With DFT (r2SCAN), we obtain for PbCd3SSe3 [Pmm2] a calculated maximum bandgap in the neighbourhood of the Fermi energy of 1.180 eV and a calculated energy gap between occupied and unoccupied states of 1.180 eV. Calculations on the (10-10) face of hafnium nitride (HfN) [P6_3/mmc] (10.8 Å thick film) with hybrid DFT (HSE06) (remark: doubtful: it includes the strain energy of another functional's geometry) yield a surface energy of 2.18 J/m². With DFT-LDA, we obtain for K2MgZrSe4 [P2/m] a calculated electronic band gap of 0.75 eV. Calculations on Bi replacing P in chalcopyrite-type CuPN2 (site fraction 1/8) with DFT (PBEsol) (remark: doubtful) yield a calculated maximum bandgap in the neighbourhood of the Fermi energy of 1.299 eV.